Computed values

transition-state theory on RPBE//r2SCAN+rVV10 run on amorphous SiO2 slab terminated with OH at an areal density of 4.1 nm⁻², etch step (*O)2SiF2 + Cl2(g) → (*O)SiClF2 + *OCl (Cl2 breaking the Si-O back bond; once the site has reacted with 1 HF), at the Si that starts bonded to F at 1.57, F at 1.58, O at 1.60 and O at 1.61 Å, whose 1.60 Å bond breaks, 1.45 nm² cell (remark: r2SCAN+rVV10 missed its lab check on barriers; a higher saddle may lie on the way; a lower path may exist; a spin crossing wasn't calculated; one patch of a glass that a learned potential made; one site of one small amorphous model; the surface is metastable, as it has a lower form) finished: log₁₀[r(1 Torr, 25 °C)/s⁻¹] for reaction from the gas phase (r per free site) = -58.9, log₁₀[r(1 Torr, 250 °C)/s⁻¹] for reaction from the gas phase (r per free site) = -32.7, log₁₀[r(1 Torr, 600 °C)/s⁻¹] for reaction from the gas phase (r per free site) = -18.5